Relaxed structures from a DFT study of these cases:
- a Si dangling bond (backed by three N) with added SH near the interface of Si3N4 on the polar faces of GaN
- a Si dangling bond (backed by three N) near the interface of Si3N4 on the polar faces of GaN

They can include metastable forms and reference structures, such as a clean host or a free molecule. Learned potentials proposed many of the starting structures, and made any amorphous part.

A periodic cell (Ga75H21N146SSi50), relaxed in r2SCAN:
293
Lattice="11.4786 0 0 -0.4415 11.4701 0 -0.2932 -0.2245 23.9293" pbc="T T T"
H 7.249 10.3 0.023
N 10.169 1.232 0.451
N 0.046 6.63 0.553
N 9.201 4.405 0.704
N 1.693 0.43 0.843
N 7.003 1.966 0.802
N 3.853 2.712 0.844
N 6.132 4.978 0.781
N 2.176 8.856 0.832
N 10.545 9.634 0.784
N 4.313 11.09 0.78
N 0.774 3.562 0.852
N 3.067 5.775 0.873
N 8.31 7.352 0.929
N 5.272 8.077 0.897
N 7.424 10.403 1.012
Ga 8.748 2.498 1.259
Ga 10.142 7.838 1.349
Ga 9.239 10.971 1.318
Ga 6.537 0.273 1.449
Ga 0.411 1.676 1.367
Ga 5.702 3.168 1.42
Ga 10.966 4.875 1.431
Ga 4.759 6.263 1.425
Ga 1.794 7.029 1.372
Ga 0.848 10.18 1.385
Ga 3.381 0.898 1.455
Ga 2.595 4.084 1.471
Ga 7.852 5.557 1.466
Ga 3.925 9.339 1.492
Ga 7.006 8.614 1.56
N 0.36 1.74 3.342
N 8.801 2.504 3.275
N 10.974 4.833 3.348
N 10.109 7.846 3.311
N 9.224 10.938 3.298
N 6.538 0.197 3.402
N 3.478 0.947 3.405
N 5.659 3.259 3.376
N 2.576 4.001 3.412
N 7.879 5.549 3.385
N 4.819 6.318 3.392
N 1.697 7.09 3.355
N 3.914 9.364 3.411
N 0.818 10.122 3.36
N 7.006 8.612 3.463
Ga 1.685 0.448 3.987
Ga 10.095 1.236 3.994
Ga 7.018 1.995 3.964
Ga 3.905 2.733 4.03
Ga 0.808 3.508 4.001
Ga 9.215 4.267 3.986
Ga 6.106 5.03 4.024
Ga 3.028 5.807 3.986
Ga -0.048 6.604 4.019
Ga 8.355 7.335 4.018
Ga 2.125 8.863 4.021
Ga 10.534 9.646 3.975
Ga 7.46 10.427 4.006
Ga 5.233 8.085 4.059
Ga 4.348 11.157 4.055
N 7.008 1.987 5.933
N 9.214 4.275 5.935
N 3.021 5.806 5.949
N 10.528 9.648 5.935
N 1.687 0.457 5.959
N 10.092 1.224 5.957
N 3.902 2.743 5.979
N 0.808 3.51 5.955
N 6.115 5.033 5.964
N -0.068 6.584 5.964
N 8.343 7.345 5.958
N 5.227 8.097 5.992
N 2.129 8.877 5.968
N 7.454 10.415 5.958
N 4.343 11.16 5.998
Ga 6.56 0.209 6.599
Ga 3.445 0.965 6.618
Ga 0.379 1.731 6.622
Ga 8.763 2.494 6.588
Ga 5.674 3.244 6.592
Ga 2.575 4.024 6.598
Ga 10.978 4.79 6.591
Ga 7.884 5.554 6.565
Ga 4.784 6.301 6.598
Ga 1.71 7.087 6.591
Ga 10.102 7.879 6.602
Ga 7.004 8.626 6.577
Ga 3.893 9.372 6.61
Ga 0.807 10.152 6.619
Ga 9.215 10.912 6.61
N 8.755 2.5 8.54
N 5.664 3.239 8.542
N 10.985 4.793 8.541
N 7.876 5.567 8.501
N 4.785 6.29 8.544
N 1.711 7.091 8.531
N 6.995 8.629 8.52
N 3.887 9.359 8.548
N 6.545 0.197 8.559
N 3.44 0.968 8.571
N 0.383 1.727 8.593
N 2.571 4.019 8.554
N 10.104 7.907 8.551
N 0.811 10.151 8.589
N 9.21 10.911 8.57
Ga 9.199 4.303 9.132
Ga -0.06 6.603 9.137
Ga 8.33 7.354 9.123
Ga 5.23 8.086 9.134
Ga 10.081 1.229 9.195
Ga 6.99 1.981 9.189
Ga 3.893 2.751 9.208
Ga 0.824 3.514 9.233
Ga 6.125 5.019 9.155
Ga 3.006 5.803 9.189
Ga 2.128 8.861 9.218
Ga 7.44 10.399 9.186
Ga 4.314 11.144 9.17
Ga 1.702 0.444 9.28
Ga 10.541 9.682 9.284
N 8.338 7.375 11.039
N 10.054 1.245 11.135
N 9.188 4.344 11.057
N 6.135 4.989 11.106
N 2.993 5.803 11.131
N -0.069 6.637 11.056
N 5.239 8.053 11.069
N 4.27 11.099 11.105
N 6.987 1.964 11.157
N 3.887 2.758 11.16
N 0.809 3.525 11.225
N 2.135 8.835 11.173
N 7.423 10.397 11.154
N 1.711 0.43 11.262
N 10.545 9.745 11.317
Ga 6.469 0.158 11.71
Ga 8.767 2.567 11.704
Ga 10.953 4.87 11.653
Ga 7.861 5.623 11.725
Ga 4.785 6.258 11.685
Ga 10.085 7.9 11.733
Ga 6.993 8.59 11.698
Ga 3.921 9.289 11.738
Ga 0.342 1.711 11.849
Ga 5.657 3.221 11.768
Ga 1.666 7.052 11.811
Ga 3.483 0.968 11.855
Ga 2.581 4.048 11.893
Ga 9.118 11.003 11.869
Ga 0.919 10.107 12.006
H 3.771 1.127 13.438
H 0.201 1.509 13.384
N 6.088 -0.01 13.539
N 8.949 2.952 13.556
N 10.793 5.201 13.586
N 4.982 6.113 13.582
N 9.987 7.819 13.631
N 6.976 8.277 13.588
N 8.073 5.769 13.651
N 1.391 7.129 13.732
N 4.04 8.695 13.72
N 2.902 4.261 13.761
N 9.013 -0.002 13.934
N 5.545 3.144 13.851
H -0.02 4.531 14.009
N 1.545 9.817 13.95
H 6.511 3.403 14.088
Si 9.158 4.571 14.09
Si 8.393 7.419 14.15
H 4.246 9.63 14.108
Si 5.471 7.624 14.172
Si 4.495 4.655 14.306
Si -0.225 6.837 14.268
H 0.419 2.63 14.452
Si 2.369 8.342 14.466
H 9.305 10.965 14.484
Si 5.565 1.324 14.559
Si 6.945 11.184 14.611
Si 8.821 1.718 14.718
N 0.531 3.373 15.147
Si 2.151 3.889 15.246
N 7.231 1.383 15.263
Si 0.87 10.581 15.252
N 1.494 0.786 15.508
N 10.647 10.622 15.687
N 3.332 2.713 15.828
N 9.233 4.322 15.754
N 4.633 0.438 15.888
N 10.076 1.818 15.93
N 5.66 7.69 15.876
N 8.454 7.84 15.869
N 6.588 10.184 15.923
N 4.576 4.828 16.022
N -0.405 6.788 16.018
N 2.785 8.046 16.148
Si 10.618 3.436 16.196
Si -0.124 0.783 16.29
Si 2.997 1.153 16.276
H 9.075 5.089 16.39
N 1.902 5.244 16.362
Si 7.024 8.601 16.435
H 7.236 5.93 16.463
Si 9.799 7.575 16.918
Si 4.345 7.923 16.885
N 1.276 10.011 16.894
Si 5.259 10.862 16.914
Si 4.489 3.337 16.954
H 6.381 2.059 17.058
Si 3.373 5.4 17.183
Si 0.481 5.748 17.155
Si -0.371 10.179 17.305
N 4.238 9.571 17.523
N 11.089 4.188 17.637
S 6.616 5.465 17.55
Si 2.502 9.159 17.604
N 5.632 2.33 17.701
N 2.578 1.339 17.927
N -0.141 0.294 18.012
N 10.295 8.904 17.957
N 9.472 6.415 18.132
N 3.955 6.713 18.096
N 7.096 8.772 18.145
N 6.849 0.12 18.17
N 3.467 4.006 18.183
H 2.021 0.605 18.34
N 0.66 6.763 18.575
H 8.79 2.164 18.696
Si 2.682 2.715 18.936
Si 8.073 5.922 18.92
Si 7.374 10.363 18.881
Si 5.893 1.273 19.142
N 9.702 2.191 19.145
Si 10.172 3.859 19.133
N 2.125 8.855 19.346
Si 10.384 0.661 19.436
Si 10.651 6.522 19.406
N 8.985 10.662 19.522
N 8.533 4.424 19.588
Si 6.531 8.107 19.699
Si 10.121 9.29 19.663
Si 4.296 6.268 19.813
Si 1.653 7.264 19.942
N 4.989 -0.087 19.955
N 1.34 3.017 20
N 3.87 2.28 20.082
N -0.428 4.993 20.096
N 5.455 4.904 20.179
N 2.606 5.852 20.305
N 7.535 6.865 20.272
N 9.939 7.764 20.345
N 4.92 7.906 20.251
N 6.658 9.737 20.319
N 6.433 2.465 20.359
N 2.163 0.316 20.52
Si 7.186 3.991 20.513
N -0.011 9.888 20.607
Si 1.735 10.06 20.595
Si 4.924 3.37 20.744
Si 1.211 4.655 20.656
Si 3.798 0.732 20.796
Si 4.803 9.721 20.801
Si 1.15 1.585 21.078
H -0.371 10.694 21.134
N 11.01 0.922 21.157
Si 8.729 7.375 21.495
H 0.202 8.225 21.531
N 0.741 7.359 21.568
N 3.156 9.86 21.685
Si 7.28 10.09 21.917
N 8.378 0.284 22.153
N 7.369 4.277 22.236
N 8.237 8.754 22.334
N 4.528 3.625 22.406
N 0.822 4.824 22.36
N 9.574 6.017 22.374
N 5.549 10.135 22.406
H 7.578 0.819 22.512
N 4.1 0.933 22.472
Si 9.82 1.255 22.511
N 10.143 3.034 22.53
N 1.694 2.289 22.559
H 5.505 6.112 22.577
Si -0.132 6.229 22.659
Si 8.991 4.393 22.86
Si 5.787 4.714 22.963
Si 4.068 10.817 22.958
Si 3.447 2.396 23.054
Si 0.403 3.347 23.061
H 1.941 8.627 23.739
H 10.175 9.393 23.692
H 7.96 7.279 23.848
H 5.016 7.903 23.806

A periodic cell (Ga75H21N146SSi50), relaxed in r2SCAN:
293
Lattice="11.4786 0 0 -0.4415 11.4701 0 -0.2932 -0.2245 23.9293" pbc="T T T"
H 7.249 10.298 0.022
N 10.167 1.23 0.454
N 0.043 6.628 0.548
N 9.196 4.404 0.702
N 1.692 0.429 0.842
N 7.001 1.965 0.798
N 3.849 2.71 0.849
N 6.128 4.978 0.782
N 2.174 8.855 0.83
N 10.543 9.633 0.782
N 4.311 11.089 0.781
N 0.77 3.562 0.85
N 3.064 5.774 0.87
N 8.307 7.351 0.926
N 5.269 8.076 0.896
N 7.423 10.402 1.01
Ga 8.745 2.498 1.26
Ga 10.139 7.837 1.345
Ga 9.237 10.969 1.319
Ga 6.536 0.272 1.449
Ga 0.41 1.675 1.367
Ga 5.699 3.166 1.42
Ga 10.962 4.875 1.428
Ga 4.755 6.263 1.426
Ga 1.791 7.028 1.369
Ga 0.846 10.179 1.385
Ga 3.378 0.896 1.458
Ga 2.591 4.084 1.471
Ga 7.849 5.558 1.464
Ga 3.922 9.337 1.492
Ga 7.003 8.613 1.558
N 0.359 1.739 3.34
N 8.799 2.504 3.273
N 10.971 4.832 3.345
N 10.107 7.846 3.308
N 9.223 10.937 3.296
N 6.536 0.196 3.4
N 3.476 0.946 3.406
N 5.657 3.258 3.375
N 2.574 4.001 3.411
N 7.877 5.549 3.383
N 4.816 6.317 3.391
N 1.695 7.089 3.352
N 3.912 9.364 3.41
N 0.816 10.121 3.358
N 7.004 8.612 3.461
Ga 1.683 0.447 3.988
Ga 10.093 1.235 3.993
Ga 7.016 1.994 3.963
Ga 3.903 2.732 4.03
Ga 0.806 3.508 4
Ga 9.213 4.267 3.984
Ga 6.104 5.029 4.022
Ga 3.025 5.806 3.986
Ga -0.05 6.604 4.016
Ga 8.353 7.335 4.016
Ga 2.124 8.862 4.02
Ga 10.532 9.645 3.974
Ga 7.458 10.426 4.005
Ga 5.231 8.085 4.058
Ga 4.347 11.156 4.055
N 7.006 1.987 5.931
N 9.213 4.275 5.933
N 3.02 5.806 5.948
N 10.527 9.647 5.932
N 1.686 0.456 5.958
N 10.091 1.223 5.954
N 3.901 2.743 5.977
N 0.807 3.51 5.953
N 6.113 5.033 5.962
N -0.068 6.584 5.96
N 8.342 7.345 5.955
N 5.226 8.097 5.99
N 2.128 8.877 5.967
N 7.453 10.414 5.956
N 4.342 11.16 5.997
Ga 6.559 0.208 6.597
Ga 3.444 0.965 6.618
Ga 0.378 1.731 6.62
Ga 8.762 2.493 6.585
Ga 5.672 3.244 6.59
Ga 2.575 4.024 6.597
Ga 10.977 4.79 6.588
Ga 7.883 5.554 6.562
Ga 4.782 6.301 6.598
Ga 1.709 7.087 6.591
Ga 10.101 7.879 6.6
Ga 7.003 8.626 6.575
Ga 3.892 9.372 6.61
Ga 0.806 10.151 6.618
Ga 9.214 10.91 6.608
N 8.755 2.499 8.535
N 5.663 3.239 8.54
N 10.986 4.793 8.537
N 7.875 5.568 8.497
N 4.784 6.291 8.543
N 1.711 7.091 8.53
N 10.104 7.907 8.548
N 6.993 8.629 8.517
N 3.886 9.359 8.547
N 6.544 0.196 8.557
N 3.44 0.967 8.571
N 0.384 1.727 8.59
N 2.571 4.02 8.553
N 0.81 10.15 8.588
N 9.21 10.909 8.566
Ga 9.2 4.304 9.124
Ga -0.06 6.604 9.135
Ga 8.33 7.356 9.12
Ga 5.23 8.086 9.135
Ga 10.082 1.227 9.19
Ga 6.988 1.98 9.184
Ga 3.892 2.751 9.208
Ga 0.824 3.514 9.231
Ga 6.124 5.02 9.152
Ga 3.006 5.803 9.189
Ga 2.127 8.861 9.218
Ga 7.439 10.399 9.186
Ga 4.313 11.144 9.17
Ga 1.702 0.444 9.279
Ga 10.54 9.681 9.284
N 9.19 4.345 11.046
N 8.339 7.378 11.034
N 10.057 1.242 11.126
N 6.134 4.989 11.102
N 2.995 5.805 11.131
N -0.068 6.638 11.053
N 5.24 8.054 11.069
N 4.27 11.098 11.104
N 6.984 1.964 11.15
N 3.887 2.758 11.16
N 0.812 3.525 11.222
N 2.135 8.835 11.172
N 7.423 10.397 11.153
N 1.711 0.43 11.26
N 10.544 9.744 11.316
Ga 10.953 4.87 11.646
Ga 6.468 0.158 11.709
Ga 8.768 2.565 11.686
Ga 7.863 5.625 11.716
Ga 4.787 6.258 11.686
Ga 10.084 7.898 11.735
Ga 6.996 8.59 11.699
Ga 3.921 9.288 11.738
Ga 0.341 1.712 11.846
Ga 5.659 3.222 11.764
Ga 1.666 7.052 11.811
Ga 3.483 0.968 11.855
Ga 2.583 4.05 11.895
Ga 9.118 11.005 11.868
Ga 0.918 10.106 12.005
H 3.765 1.125 13.437
H 0.204 1.515 13.381
N 6.09 -0.003 13.54
N 8.951 2.949 13.53
N 10.794 5.201 13.576
N 8.074 5.769 13.635
N 4.986 6.115 13.585
N 9.987 7.816 13.632
N 6.98 8.278 13.588
N 1.393 7.126 13.732
N 4.039 8.695 13.719
N 2.907 4.27 13.765
N 9.016 0.003 13.928
N 5.548 3.147 13.851
H -0.023 4.529 14
N 1.543 9.812 13.954
H 6.514 3.409 14.086
Si 9.156 4.569 14.069
H 4.244 9.629 14.107
Si 8.393 7.411 14.156
Si 5.474 7.628 14.169
Si 4.502 4.658 14.31
Si -0.224 6.834 14.266
H 0.418 2.641 14.45
Si 2.369 8.338 14.469
H 9.305 10.97 14.481
Si 5.576 1.333 14.558
Si 6.951 11.194 14.61
Si 8.826 1.732 14.709
N 0.527 3.385 15.144
Si 2.145 3.901 15.244
N 7.237 1.395 15.259
Si 0.865 10.579 15.253
N 1.492 0.785 15.5
N 9.237 4.314 15.723
N 10.645 10.624 15.693
N 3.316 2.709 15.817
N 4.642 0.457 15.896
N 10.084 1.823 15.912
N 5.657 7.717 15.869
N 8.463 7.852 15.872
N 6.596 10.199 15.926
N 4.588 4.816 16.032
N -0.393 6.792 16.017
Si 10.61 3.444 16.191
N 2.786 8.046 16.155
Si -0.125 0.789 16.28
Si 2.992 1.149 16.267
H 8.849 4.986 16.37
N 1.911 5.248 16.371
Si 7.032 8.611 16.424
Si 4.466 3.322 16.937
Si 9.808 7.575 16.916
Si 4.351 7.931 16.886
N 1.277 10.021 16.899
Si 5.262 10.868 16.914
H 6.399 2.078 17.048
Si 3.388 5.397 17.188
Si 0.483 5.751 17.157
S 6.787 5.584 17.304
Si -0.371 10.193 17.312
N 4.236 9.58 17.523
N 11.09 4.185 17.633
Si 2.503 9.165 17.603
N 5.665 2.383 17.696
H 6.497 4.379 17.835
N 2.59 1.334 17.923
N -0.135 0.318 18.01
N 10.3 8.914 17.959
N 9.504 6.436 18.149
N 4 6.703 18.093
N 7.088 8.775 18.139
N 6.834 0.13 18.172
N 3.469 3.997 18.181
H 2.051 0.592 18.345
N 0.673 6.762 18.581
Si 2.688 2.708 18.936
Si 8.078 5.936 18.874
Si 7.368 10.372 18.875
Si 5.883 1.288 19.148
N 9.693 2.203 19.142
Si 10.153 3.869 19.106
H 8.691 2.196 19.294
N 2.134 8.856 19.346
Si 10.385 0.669 19.428
Si 10.664 6.533 19.418
N 8.496 4.428 19.542
N 8.982 10.673 19.514
Si 6.53 8.114 19.698
Si 10.12 9.295 19.661
Si 4.304 6.267 19.815
Si 1.664 7.263 19.942
N 4.992 -0.088 19.961
N 1.354 3.012 20.006
N 3.896 2.265 20.064
N -0.439 4.991 20.09
N 5.454 4.898 20.191
N 7.535 6.862 20.243
N 2.614 5.85 20.303
N 4.923 7.907 20.257
N 6.659 9.743 20.316
N 6.45 2.481 20.358
N 9.941 7.775 20.357
N 2.164 0.317 20.518
Si 7.154 4.048 20.507
Si 1.202 4.651 20.649
N -0.008 9.891 20.6
Si 1.736 10.059 20.592
Si 3.799 0.725 20.8
Si 4.927 3.359 20.757
Si 4.802 9.721 20.803
Si 1.147 1.581 21.082
H -0.367 10.698 21.129
N 11.011 0.909 21.169
Si 8.722 7.37 21.486
H 0.204 8.221 21.524
N 0.743 7.356 21.563
N 3.154 9.862 21.686
Si 7.276 10.087 21.917
N 8.378 0.282 22.154
N 7.362 4.302 22.232
N 8.218 8.741 22.331
N 4.522 3.619 22.412
N 0.818 4.822 22.354
N 9.571 6.014 22.368
N 5.547 10.135 22.406
H 7.581 0.812 22.528
N 4.096 0.933 22.475
Si 9.822 1.248 22.517
N 10.136 3.03 22.53
N 1.691 2.286 22.562
H 5.476 6.113 22.581
Si -0.135 6.227 22.654
Si 8.985 4.393 22.859
Si 5.776 4.719 22.966
Si 4.066 10.816 22.96
Si 3.44 2.392 23.061
Si 0.398 3.346 23.059
H 1.939 8.627 23.737
H 10.177 9.394 23.69
H 7.956 7.281 23.845
H 5.012 7.902 23.805

A periodic cell (Ga75H21N146SSi50, charge +2), relaxed in r2SCAN:
293
Lattice="11.4786 0 0 -0.4415 11.4701 0 -0.2932 -0.2245 23.9293" pbc="T T T"
H 7.244 10.301 0.026
N 10.152 1.224 0.447
N 0.021 6.628 0.539
N 9.175 4.4 0.69
N 1.682 0.429 0.835
N 6.986 1.96 0.79
N 0.753 3.563 0.842
N 6.126 4.976 0.776
N 2.162 8.854 0.838
N 10.535 9.634 0.787
N 4.296 11.085 0.796
N 3.829 2.709 0.852
N 3.05 5.772 0.854
N 8.299 7.352 0.932
N 5.259 8.074 0.9
N 7.414 10.399 1.015
Ga 8.726 2.493 1.268
Ga 9.229 10.966 1.331
Ga 0.4 1.672 1.37
Ga 5.687 3.163 1.423
Ga 10.943 4.87 1.431
Ga 4.74 6.26 1.427
Ga 1.781 7.027 1.371
Ga 10.127 7.842 1.359
Ga 0.839 10.182 1.398
Ga 6.528 0.271 1.462
Ga 3.362 0.896 1.474
Ga 2.578 4.088 1.477
Ga 7.84 5.56 1.473
Ga 3.911 9.33 1.507
Ga 6.992 8.61 1.568
N 0.355 1.741 3.341
N 8.793 2.503 3.275
N 10.965 4.832 3.345
N 10.105 7.847 3.315
N 9.219 10.937 3.303
N 6.532 0.196 3.408
N 3.471 0.947 3.416
N 5.653 3.258 3.377
N 2.568 4.003 3.414
N 7.873 5.549 3.388
N 4.811 6.315 3.391
N 1.691 7.089 3.353
N 3.908 9.363 3.421
N 0.814 10.125 3.367
N 7 8.612 3.469
Ga 1.679 0.45 3.999
Ga 10.091 1.236 3.996
Ga 7.011 1.995 3.97
Ga 3.898 2.735 4.036
Ga 0.801 3.509 4.004
Ga 9.209 4.267 3.989
Ga 6.099 5.029 4.027
Ga 3.021 5.808 3.992
Ga -0.053 6.603 4.021
Ga 8.351 7.336 4.022
Ga 2.12 8.862 4.027
Ga 10.531 9.647 3.981
Ga 7.455 10.426 4.012
Ga 5.228 8.082 4.064
Ga 4.342 11.156 4.063
N 7.01 1.989 5.939
N 9.218 4.276 5.939
N 10.532 9.65 5.941
N 1.689 0.46 5.97
N 10.097 1.226 5.96
N 3.904 2.746 5.987
N 0.811 3.512 5.96
N 6.117 5.035 5.969
N 3.023 5.808 5.955
N -0.063 6.585 5.967
N 8.346 7.347 5.962
N 5.228 8.097 5.998
N 2.131 8.878 5.977
N 7.457 10.416 5.964
N 4.344 11.162 6.008
Ga 6.563 0.209 6.598
Ga 3.448 0.968 6.623
Ga 0.382 1.734 6.626
Ga 8.768 2.494 6.585
Ga 5.676 3.246 6.593
Ga 2.579 4.028 6.601
Ga 10.983 4.792 6.591
Ga 7.888 5.556 6.563
Ga 4.786 6.303 6.6
Ga 1.714 7.089 6.595
Ga 10.106 7.881 6.599
Ga 7.006 8.626 6.576
Ga 3.897 9.372 6.614
Ga 0.812 10.155 6.623
Ga 9.22 10.914 6.608
N 8.768 2.5 8.541
N 11 4.796 8.549
N 7.889 5.571 8.504
N 1.725 7.095 8.542
N 7.002 8.63 8.524
N 6.554 0.196 8.564
N 3.451 0.973 8.586
N 0.398 1.733 8.607
N 5.675 3.241 8.552
N 2.585 4.027 8.567
N 4.794 6.295 8.553
N 10.116 7.911 8.553
N 3.898 9.361 8.56
N 0.826 10.159 8.602
N 9.223 10.916 8.573
Ga 9.212 4.304 9.12
Ga 6.137 5.027 9.143
Ga -0.047 6.609 9.132
Ga 8.343 7.361 9.114
Ga 5.241 8.087 9.137
Ga 10.094 1.233 9.193
Ga 7.005 1.979 9.176
Ga 3.903 2.757 9.204
Ga 0.84 3.52 9.234
Ga 3.021 5.81 9.195
Ga 2.139 8.866 9.219
Ga 7.454 10.399 9.176
Ga 4.326 11.146 9.166
Ga 1.714 0.451 9.286
Ga 10.553 9.686 9.274
N 8.355 7.388 11.036
N 10.078 1.251 11.142
N 9.208 4.342 11.051
N 6.154 4.997 11.105
N -0.049 6.648 11.057
N 5.254 8.051 11.087
N 4.288 11.1 11.115
N 7.008 1.956 11.154
N 3.907 2.768 11.18
N 0.842 3.538 11.245
N 3.02 5.814 11.157
N 2.152 8.842 11.185
N 7.446 10.395 11.15
N 1.738 0.444 11.298
N 10.569 9.753 11.318
Ga 10.97 4.879 11.629
Ga 6.496 0.148 11.699
Ga 8.785 2.568 11.692
Ga 5.694 3.224 11.725
Ga 7.889 5.631 11.695
Ga 4.814 6.256 11.697
Ga 10.102 7.91 11.719
Ga 7.009 8.596 11.693
Ga 3.936 9.287 11.737
Ga 3.519 0.974 11.835
Ga 1.682 7.063 11.812
Ga 9.142 11.003 11.849
Ga 0.358 1.726 11.859
Ga 2.612 4.066 11.896
Ga 0.935 10.113 12.005
H 0.2 1.562 13.401
N 6.109 -0.06 13.53
H 3.949 1.187 13.474
N 8.929 2.957 13.556
N 10.803 5.21 13.568
N 8.097 5.784 13.617
N 5.044 6.08 13.633
N 10.003 7.835 13.627
N 6.98 8.287 13.595
N 1.411 7.121 13.748
N 5.612 3.133 13.842
N 2.987 4.269 13.814
N 4.056 8.664 13.754
N 9.021 -0.004 13.942
H 6.595 3.352 14.044
H 0 4.55 13.973
N 1.583 9.82 13.97
Si 9.167 4.58 14.055
Si 8.406 7.426 14.126
H 4.272 9.609 14.113
Si -0.216 6.844 14.245
Si 5.493 7.618 14.178
Si 4.61 4.588 14.278
H 0.472 2.682 14.424
Si 5.54 1.283 14.496
Si 2.38 8.337 14.488
H 9.326 10.97 14.478
Si 6.955 11.168 14.613
Si 8.818 1.706 14.7
N 0.574 3.411 15.141
N 7.223 1.367 15.257
Si 2.179 3.927 15.259
Si 0.905 10.613 15.251
N 1.522 0.83 15.491
N 9.253 4.364 15.733
N 10.68 10.651 15.675
N 8.459 7.863 15.844
N 4.635 0.463 15.896
N 10.092 1.846 15.9
N 3.397 2.8 15.867
N 5.673 7.63 15.912
N 6.561 10.165 15.922
N -0.384 6.786 16.006
Si 10.633 3.456 16.15
N 4.919 4.77 16.214
N 2.784 8.034 16.194
Si -0.113 0.808 16.28
Si 3.017 1.199 16.254
H 9.23 5.204 16.296
N 2.001 5.26 16.414
Si 7.029 8.595 16.427
S 6.591 5.266 16.599
Si 9.806 7.6 16.873
Si 4.351 7.939 16.908
N 1.292 10.056 16.904
Si 5.253 10.861 16.914
H 6.358 1.943 17.044
H 6.933 4.028 17.034
Si 4.503 3.236 17.091
Si 0.505 5.76 17.141
Si 3.404 5.382 17.342
Si -0.364 10.201 17.297
N 4.236 9.576 17.54
N -0.382 4.203 17.597
Si 2.493 9.175 17.613
N 5.703 2.294 17.754
N 2.594 1.367 17.909
N 10.303 8.906 17.931
N -0.154 0.313 18.005
N 9.355 6.422 18.045
N 4.116 6.68 18.121
N 7.063 8.728 18.144
N 6.85 0.089 18.177
N 3.481 3.966 18.248
H 2.107 0.582 18.32
N 0.584 6.738 18.581
H 8.735 2.118 18.652
Si 7.965 5.95 18.834
Si 7.366 10.33 18.88
Si 2.622 2.692 18.983
Si 10.092 3.846 19.03
N 9.638 2.186 19.112
Si 5.929 1.214 19.196
N 8.328 4.387 19.314
N 2.091 8.835 19.337
Si 10.357 0.664 19.428
Si 10.552 6.494 19.365
N 8.968 10.649 19.496
Si 10.094 9.278 19.639
Si 6.46 8.124 19.711
Si 4.273 6.269 19.882
N 4.959 -0.081 19.965
N 1.24 3.006 19.968
Si 1.582 7.261 19.95
N 10.898 4.962 20.063
N 3.769 2.285 20.157
N 5.409 4.87 20.164
N 2.546 5.846 20.249
N 7.436 6.823 20.194
N 9.848 7.743 20.289
N 4.87 7.913 20.3
N 6.622 9.737 20.313
N 6.379 2.448 20.379
N 2.119 0.304 20.498
Si 7.092 4.007 20.462
Si 1.089 4.633 20.627
N -0.05 9.859 20.602
Si 1.697 10.049 20.592
Si 3.751 0.715 20.821
Si 4.87 3.34 20.781
Si 4.752 9.726 20.827
N 10.966 0.906 21.143
Si 1.102 1.569 21.078
H -0.417 10.668 21.124
N 0.671 7.346 21.542
Si 8.681 7.337 21.48
H 0.142 8.219 21.512
N 3.115 9.874 21.681
Si 7.232 10.076 21.922
N 8.346 0.256 22.158
N 7.354 4.29 22.176
N 0.749 4.817 22.322
N 8.155 8.7 22.296
N 4.504 3.626 22.429
N 9.53 6.005 22.351
N 5.508 10.134 22.407
N 4.06 0.925 22.487
Si 9.786 1.236 22.526
N 1.661 2.291 22.54
N 10.108 3.016 22.517
H 7.557 0.779 22.564
H 5.486 6.1 22.559
Si -0.178 6.227 22.666
Si 8.959 4.372 22.853
Si 5.774 4.709 22.969
Si 4.036 10.819 22.987
Si 3.413 2.393 23.068
Si 0.365 3.337 23.057
H 1.93 8.634 23.746
H 10.192 9.402 23.695
H 5.002 7.903 23.81
H 7.944 7.275 23.851
